Compound & Symmetry & System & Functional & Remark & Result \\
\hline
PtNi₃ & R3̄m & shear strain of +4.5% between the [11̄00] and [0001] directions & PBEsol+SOC & - & average DOS within approximately ±0.2 eV of the Fermi level 1.683 states/eV per atom; maximum site-projected spin moment 0.699 μB; max. abs. orbital moment on a single atom 0.062 μB \\
Mg2ZrIn5 & C222 & - & r2SCAN+SOC & doubtful: it includes the strain energy of another functional's geometry & heat of formation -0.15 eV/atom \\
Zn2SeTe & R3m & - & PBEsol+D3 & - & cell volume per atom 24.3 Å^3/atom \\
Sc₂HfPt₂ & P3̄m1 & - & GGA-PBEsol & - & ab-plane ρ × λ 14.90 10⁻¹⁶ Ω m²; c-axis resistivity–mean free path product 22.62 10⁻¹⁶ Ω m²; Poisson's ratio from the Hill-averaged bulk and shear moduli 0.338; speed of sound (longitudinal, polycrystalline) 4.249 km/s; polycrystalline shear wave velocity 2.100 km/s; elastic Debye temperature θD 258.5 K \\